Calculated properties

| Compound | Symmetry | Method | Largest spin moment on one atom [μB] |
|---|---|---|---|
| CsGdS2 | R-3m | TASK | 6.766 |
| Fe2KSe2 | I4/mmm, No. 139 | HSE06 hybrid DFT | 3.239 |